Bi2Ba [C2/m, #12] was studied in GGA-PBEsol, where its lowest optical phonon at the zone centre (negative if imaginary) equals 27.98 cm⁻¹.

VGaSe4 [P-1, #2] was studied in PET-OMat-S (machine-learned potential), where its shear modulus (Hill average) equals 22.78 GPa, its Young's modulus (Hill average) equals 59.15 GPa, its highest zone-centre vibration of the computed cell equals 308.8 cm⁻¹, its energy relative to the Pnc2 order equals -7.632 meV/atom, its Poisson's ratio (Hill average) equals 0.298 and its longitudinal speed of sound in a polycrystal equals 3.749 km/s.

Within MS0, SrCs2Te2O8 [R-3m, #166] is found to have a mean electron mass of 0.52 electron masses.

SnHgLi2S2Te2 [C2, #5] was studied in r²SCAN, where its density equals 4.899 g/cm³ and its mean distance to the nearest neighbour equals 2.549 Å.